First-principles data

* orthorhombic ZrSi₂ (space group Cmcm), substrate-free layer, 0.99 nm thick, parallel to the (010) plane, 6 atomic layers, both faces Si-terminated and cut 2.14 Å above the next Zr layer: PBEsol on rescaled r2SCAN geometries N(E_F) 0.953 states/(eV atom)
* trigonal Pd₂Al₃ (space group P3̄m1), isolated [21̄1̄0] wire in vacuum, 0.58 nm in diameter,, 7 atoms per repeat, as Al4Pd3: r²SCAN N(E_F) 0.572 states/(eV atom)